Within rev-vdW-DF2//r2SCAN+rVV10, trichloro(cyclopentadienyl)hafnium adsorbed on clean Cu(111) (0.88 nm² supercell) (remark: this method missed its lab check on desorption) is found to have an adsorption energy for molecular (undissociated) adsorption, negative if favorable of -0.66 eV. Within one-shot HSE06 on r2SCAN+rVV10 orbitals and geometries, a T-phase (P42/nmc) HfO2 (101) film with 5 layers of metal ions and vacuum on both sides (Miller indices referred to a 3.6 × 3.6 × 5.2 Å cell, clean surface) (remark: not checked against measurements; it may have no barrier to the lower form; only metastable; the k-mesh can miss a band edge) is found to have a bulk-referenced electron affinity (average of the two surfaces) of 2.04 eV. The reaction MoOCl4 → MoCl4* + O* at a full inhibitor layer of butanethiol (bound by BuSH → C4H9S* + ½ H2; 5.9 per nm²) on clean Mo(110) (1.54 nm² supercell) was studied in rev-vdW-DF2//r2SCAN+rVV10 (remark: not checked against measurements; the inhibitors move aside, over an unknown barrier), where its energy of the adsorbed products relative to the separated reactants equals -1.59 eV. SnO2 (tetragonal, P42/mnm) with 6.25% As occupancy of the Sn site (1.7×10²¹ cm⁻³) (neutral dopants arranged periodically, fixed undoped r2SCAN cell, without spin-orbit interaction) was studied in LAK on r2SCAN geometries (remark: not checked against measurements), where its energy shift on doping of the lowest component of the split conduction band minimum equals -0.524 eV, its spectral weight of the lowest sublevel of the split CBM equals 86 %, its E(2nd-lowest split CBM level, doped) − E_CBM(undoped) equals 1.988 eV and its spectral weight of the second-lowest level formed by splitting of the conduction band edge Ec equals 12 %. Within HSE06 ΔSCF on r2SCAN+rVV10 geometries, a surface Al atom (bonded to F and 3 O, and to Cl of the adsorbate; 1.6 Å below the adsorbate-free surface's top heavy atom) beside intact adsorbed AlMe2Cl on F-terminated amorphous Al2O3 (7.2 F nm⁻²) (θ = 0.90 nm⁻²) (remark: its lab check passed, but had no case like this; one small patch, and a learned potential made the glass; the surface is metastable, as it has a lower form; a bond of the surface opens) is found to have an Al 2p3/2 CLS relative to the substrate component of 0.59 eV. Within RPBE//rev-vdW-DF2, the reaction AlH(Cp)* → Al(Cp)* + H* on Al/Sc-terminated Al3Sc(111) is found to have an intrinsic activation energy of the surface step, from the adsorbed reactant of 0.22 eV. A surface Ti atom (bonded to H and 7 Si, and to C and Al of the adsorbate; 0.1 Å above the adsorbate-free surface's top heavy atom) beside intact adsorbed AlMe3 on pristine C54 TiSi2(001) (θ = 0.64 nm⁻²) was studied in PBEsol ΔSCF on r2SCAN+rVV10 geometries (remark: its lab check passed, but had no case like this; the thin slab distorts; the surface is metastable, as it has a lower form; its calibration, in a metal, may not carry over; a bond of the surface opens), where its Ti 2p3/2 core-level binding energy (CLBE, Fermi-level reference, aligned to one measured peak) equals 453.87 eV. monoclinic (P21/c) Hf0.5Zr0.5O2 with Ge on 3.12% of the cation sites (stress-free, one quasi-random Zr16Hf15GeO64 cell) was studied in r2SCAN (remark: not checked against measurements), where its one third of the trace of the optical dielectric tensor equals 4.69. Within r2SCAN+rVV10, the band of the O-H stretch of hydrogen-bonded OH bonded to Si (one mode per cell) at the reacting site after the step O-H* + SiPh(OMe)3 → O-SiPh(OMe)2* + MeOH on amorphous SiO2 with 4.1 OH per nm² (1.5 nm² cell) (remark: one small patch, and a learned potential made the glass; the product may have lower forms) is found to have a mean bond length ⟨r⟩ of the stretching bonds of 0.977 Å, a Cartesian spring constant between the bonded atoms along the internuclear axis of 42.0 eV/Å² and a H···O hydrogen bond distance of 1.79 Å. Within HSE06, Ca/V co-substituted wurtzite AlN with cation-site fractions of 8.33% Ca and 4.17% V (zero pressure, one Al42Ca4V2N48 SQS, single-domain state) (remark: the same calculation in r2SCAN+rVV10 missed its lab check) is found to have a d33 of 7.4 pm/V, a d31 of -2.9 pm/V, a d15 of -2.9 pm/V and a d33,f (clamped film, along c) of 5.14 pm/V. Within binary-encounter-Bethe (BEB) theory on Hartree-Fock orbitals with an ωB97M-V threshold, gaseous SeMe(CF3) (name: methyl(trifluoromethyl)selenium) (remark: not checked against measurements) is found to have a Maxwellian electron-impact ionization rate coefficient at Te = 2 eV of 2.6e-16 m³/s, a Maxwellian electron-impact ionization rate coefficient at Te = 3 eV of 1.9e-15 m³/s, a Maxwellian electron-impact ionization rate coefficient at Te = 5 eV of 1.2e-14 m³/s and a Maxwellian electron-impact ionization rate coefficient at Te = 10 eV of 6.2e-14 m³/s. Within HSE06 (partly with r2SCAN force constants) + T-matrix and Boltzmann transport, P on O's site in MgO (Fm-3m) (neutral, 1 unpaired electron, 1e20 defects/cm³) (remark: the same calculation in r2SCAN missed its lab check; leaves out scattering by the defect's spin or reorientation; the change in the bonds probably reaches beyond the atoms calculated) is found to have a lattice thermal conductivity at 300 K with defect scattering from the mass difference only of 52.5 W/m·K and a κ_lat at 300 K with the defect modeled as a pure force-constant perturbation of 34.4 W/m·K. An O atom (bonded to 1 Si at 1.62 Å and 2 Hf at 2.20 to 2.22 Å; 2.5 Å from the defect's centre; 0.2 Å into the amorphous HfO2 from the interface) at an O vacancy with added F (charge -1; 1.6 Å into the amorphous HfO2 from the interface) in a stack of amorphous SiO2 with an amorphous HfO2 overlayer was studied in HSE06 (remark: one small model of the interface; includes a wider rearrangement of the stack; atoms move off their sites), where its ground-state intrinsic atomic orbital (IAO) charge on the oxygen atom equals -0.87 e. splitting of chemisorbed CH2CH into adsorbed C2H2 and a hydrogen adatom on Si-terminated Mo5Si3(110) was studied in rev-vdW-DF2 (remark: the barrier may be too low, as DFT didn't follow the whole path), where its breaking C-H bond distance at the TS equals 1.61 Å, its ν‡ (magnitude of the imaginary frequency, fixed slab) equals 845 cm⁻¹, its net QTAIM charge on the adsorbate in the transition state equals -1.29 e and its zero-point vibrational energy correction to the forward reaction barrier equals -0.15 eV. A surface Ti atom (bonded to 5 N, and to N of the adsorbate; 0.1 Å below the adsorbate-free surface's top heavy atom) beside intact adsorbed NH3 on pristine TiN(100) (θ = 0.86 nm⁻²) was studied in PBEsol ΔSCF on r2SCAN+rVV10 geometries (remark: its lab check passed, but had no case like this; its calibration, in a metal, may not carry over), where its Ti 2p3/2 core-level binding energy (CLBE, Fermi-level reference, aligned to one measured peak) equals 454.87 eV. an isolated slab with 8 metal-atom layers built from bulk ferroelectric Pca21 Hf0.5Zr0.5O2 in the (110) orientation (c-axis polarization, alternating hafnium and zirconium planes, HF uptake of 1 per 37 Å² per side) was studied in PBEsol on r2SCAN+rVV10 geometries (remark: not checked against measurements), where its surface energy γ (mean of both faces, relative to the crystal and free HF at 0 K) equals 0.47 J/m2, its ΔE vs. bulk m-phase (P21/c) and free HF at 0 K equals 191.5 meV per cation, its bulk energy difference ΔE, parent phase minus monoclinic (P21/c) phase equals 55.8 meV per cation and its reaction energy per HF taken up by the bare film (negative if exothermic) equals -2.570 eV.